r2SCAN gives MnFe₂Al₃ (P4/mmm) (remark: doubtful: it relaxed to a cell whose proportions differ from the given one's by over 8%) a computed band gap of 0.00 eV.
DD-PBE0 gives Rb₄Br₂IClF₄ (Amm2) (on the lattice of Cs4Br2IClF4) a computed band gap of 5.71 eV.